Computed values

Formula & System & Method & Remark & Internuclear distance of the oxygen-silicon bond [angstrom] & Length of the O-W bond to the adsorbed species [angstrom] \\
\hline
(101) face of alpha-cristobalite SiO2 carrying 4.9 hydroxyls per square nanometre as single silanols & surface O atom (bonded to Si, and to W of the adsorbate; 0.1 Å below the adsorbate-free surface's top heavy atom; one of 2 alike) beside the adsorbed product of the step O-H* + O-WF5* → (O)2WF4* + HF (earlier: WF6 binds at O-H and loses F as HF), coverage 0.61 × 10¹⁴ cm⁻² & r2SCAN+rVV10 & the product may have lower forms & 1.66 & 1.86 \\